Simulation summary

Formula, System, Method, Remark, QTAIM charge of the attacked P center [e], AIM charge on the departing oxygen atom [e], AIM charge on the chlorine atom from the reactant molecule [e], net Bader charge on the transferring H [e]
Si28B6P4O75 model of BPSG with three B and two P for every 14 Si, "reaction P-O + HCl → P-Cl + H-O of one molecule with one P-O bond, at one P–O bond, 1.57 Å long, picked to give a low transition state, the attacked P bound to 4 O and the leaving O bound to 1 P and 1 Si at 151° to the bond, taken at the TS", r2SCAN+rVV10, the glass is a bond-switching model; other bonds change too; the highest of 3 saddles, 3.58, -1.51, -0.60, 0.69